Calculated properties

perovskite polymorph of SrTiO3, (111) film clamped to the lattice of SrNbO3, space group Cc, pseudocubic axes a ≤ b ≤ c
functional: GGA-PBEsol
remark: the same calculation in r2SCAN+rVV10 missed its lab check; the cell is polar, so this may be a frozen ferroelectric's response; r2SCAN+rVV10 missed a lab check of how strain shifts anatase's soft mode; omits the quantum motion that keeps real SrTiO3 non-polar
soft-mode fraction of the ionic dielectric constant along b: 0.31

bare monoclinic HfO2(-111), reaction N2H4 → NHNH2* + H* (dissociative adsorption), 1.31 nm² cell
functional: r2SCAN+rVV10
ΔZPE‡ relative to the adsorbed pre-reaction complex: -0.14 eV
zero-point vibrational energy (ZPVE) correction to the transition state energy with respect to the isolated reactants: -0.02 eV
ΔZPE of adsorption prior to reaction: 0.12 eV
ZPE correction to the reaction energy, separated reactants to product: 0.01 eV

Si(100)-(2×1) with every dimer capped by one OH and one H, the OH groups aligned on one side of the row, surface Si atom (bonded to 3 Si, and to F of the adsorbate; 2.9 Å below the adsorbate-free surface's top heavy atom) beside reacted SF4 (split into F2S (with no bond to the surface) and 2 × F (on Si)), at a coverage of 0.85/nm²
functional: PBEsol ΔSCF on r2SCAN+rVV10 geometries
remark: its lab check passed, but had no case like this; the surface is metastable, as it has a lower form; other products may be lower
Si 2p3/2 core ionization energy (relative to the vacuum level of the surface with no adsorbate, calibrated using one experimental peak): 104.61 eV
Si 2p3/2 CLS relative to the substrate component: 0.90 eV

Ge(100)-(2×1), with one SH and one H on each dimer, and every SH on the same side of the row, surface S atom (bonded to Ge, and to In of the adsorbate; accepting an H bond from S; 0.1 Å below the adsorbate-free surface's top heavy atom) beside the adsorbed product of the step S-H* + InMe3 → S-InMe2* + CH4, coverage 0.78 per nm²
functional: r2SCAN+rVV10
remark: the product may have lower forms
d_S-Ge: 2.20 Å
length of the S-In bond to the adsorbed species: 2.51 Å
H···A distance as acceptor A in S–H···A: 2.69 Å

perfect crystal of C11b MoSi2, T = 0 K, pulled ⊥ (112), fixed transverse lattice, no shear, minimal cell (no slip possible), σ > 0 in tension
functional: GGA-PBEsol
normal component of stress at 16.5% extension: 36.5 GPa
normal component of stress at 17.25% extension: 36.4 GPa
normal component of stress at 18% extension: 36.1 GPa
normal component of stress at 21% extension: 33.3 GPa
normal component of stress at 24% extension: 30.2 GPa

reaction Al(CH2CHCH2)(N(CH3)2)* → Al(N(CH3)2)* + CH2CHCH2* on Al-terminated Ni2Al3(10-11)
functional: rev-vdW-DF2
remark: this method puts whole depositions too far uphill
reaction energy for separately adsorbed reactants and products: 0.08 eV

the aqueous cleavage of the Si-O bond of Si(OH)2-O in the ring Si(OH)2O(SiH2O)4 (a cluster model of SiO2) by HF with H3PO4, 3 further explicit waters, etchant at 1 mol/L, its parts already together, associative path
functional: r2SCAN-D4/SMD//B3LYP-D4
remark: this method missed its lab check; in ωB97M-V/SMD it lies below a neighboring minimum, so is no barrier from that side
G_rel of the 2nd TS (H transfer, 25 °C, reference: reactants at infinite separation): 17.7 kJ/mol

bixbyite In2O3 (Ia-3), Mg on In's site next to Mg on In's site, charge 0, on the In site with 6 O at 2.13 to 2.23 Å, atom: Mg with 5 O at 1.98 to 2.15 Å, part of the defect
functional: r2SCAN ΔSCF
remark: such values missed their lab check, which had only other elements; the frozen core may make Mg's shifts 10 to 20% too large
Mg 2p core-level binding energy shift relative to substitutional Mg on the In site in charge state -1: 0.29 eV
initial-state term of ΔEB(Mg 2p) (reference: Mg on the In site, defect charge -1): 0.32 eV
Mg 2p XPS shift due to final-state effects (referenced to magnesium substituting for indium in the -1 charge state): -0.03 eV